DFT results

aqueous [TiO(C4H2O4)(H2O)3], distorted octahedral, singlet, ligand bound by 2 carboxyl O; ligand, in any protonation state: maleate | B3LYP-D4/C-PCM with no outer waters | bond length from Ti to the ligand's carboxyl O: 1.960 Å | bond length from Ti to oxo: 1.632 Å | shortest bond length from Ti to water: 2.137 Å | longest bond length from Ti to water: 2.524 Å
[Ti(C2H3O3)(OH)3(H2O)]⁰(aq), distorted octahedral, singlet, ligand bound by 1 alcohol OH and 1 carboxyl O, protonated at coordinated alcohol O; ligand, in any protonation state: glycolate | B3LYP-D4/C-PCM with no outer waters | bond length from Ti to the ligand's carboxyl O: 2.016 Å | bond length from Ti to the ligand's alcohol OH: 2.213 Å | shortest bond length from Ti to hydroxide: 1.832 Å | longest bond length from Ti to hydroxide: 1.838 Å | bond length from Ti to water: 2.292 Å
aqueous [Ti(C4H6NO4)(OH)3(H2O)], distorted octahedral, singlet, ligand bound by 1 amine N and 1 carboxyl O, protonated at carboxyl O; ligand, in any protonation state: L-aspartate | B3LYP-D4/C-PCM with no outer waters | bond length from Ti to the ligand's carboxyl O: 2.019 Å | bond length from Ti to the ligand's amine N: 2.255 Å | shortest bond length from Ti to hydroxide: 1.837 Å | longest bond length from Ti to hydroxide: 1.851 Å | bond length from Ti to water: 2.284 Å